DFT results

At the r²SCAN+D4 level, a (100)-oriented surface of AcSiSe3 (P2_1/c) shows a surface energy γ of 0.52 J/m². According to r2SCAN, a (10-2)-oriented surface of trisodium hexafluorochromate (P2_1/c) (remark: may be polar) has a surface energy γ of 0.95 J/m². According to r²SCAN+rVV10, the (01-12) surface of InSnBr3 (R3c) has a surface energy γ of 0.13 J/m². According to r2SCAN, a (21-30)-oriented surface of TmScIn (P6_3/mmc) has a surface energy γ of 1.24 J/m². According to r2SCAN, the (001) surface of LaMg3Ga2 (C2/m) has a surface energy γ of 1.01 J/m². According to r2SCAN, a (151)-oriented surface of Li3MgZn (Cmcm) has a surface energy γ of 0.69 J/m². At the r2SCAN level, the (20-21) surface of beta-Nb2C (P-31m) shows a surface energy γ of 2.96 J/m². According to r²SCAN+U, a (010)-oriented surface of CaNiAs2O7 (P2_1/c) has a surface energy γ of 0.77 J/m².